Simulation summary

Formula, Space group, System, Method, Remark, Result
CrAg8, I4/mmm, "(001) surface, 4.1 Å film", DFT-r2SCAN, -, specific surface energy 1.07 J/m^2
Zr3Ti3FeSe2, P31m, -, mBEEF, doubtful: it includes the strain energy of another functional's geometry, formation energy from the elements -0.62 eV/atom
NiCu2Al3, "P4/mmm, #123", "Au(Cu) defect, substitution level 1/8", AM05, doubtful: it includes the strain energy of another functional's geometry, substitutional energy -0.09 eV
Co8Ni, "I4/mmm, #139", "neutral v(Co) defect (next to 10 Co and 2 Ni), 27-atom cell, Co-rich growth conditions", DFT-HSE06, doubtful: it includes the strain energy of another functional's geometry, formation enthalpy 1.34 eV
ZrTaNb4N6, P3m1, "W substituting for Nb (site 4 of 4), 1 in 16", DFT-PBEsol, -, density of states N(E) averaged over approximately EF ± 0.4 eV 0.247 states/eV per atom
ordered ZnS0.4Te0.6, "I-4m2, #119", -, r2SCAN+rVV10, -, electron effective mass m* 0.14 m_e
Hf2Co2Au, "P4/mbm, #127", "(100) facet, d_slab = 3.5 Å", DFT-PBEsol, -, net spin moment 0.21 Bohr magnetons per atom
Mg3MnN3, "P-3, #147", "neutral Mg(i) defect, 42-atom supercell", DFT-PBEsol, -, largest atomic shift in the host crystal 0.357 angstrom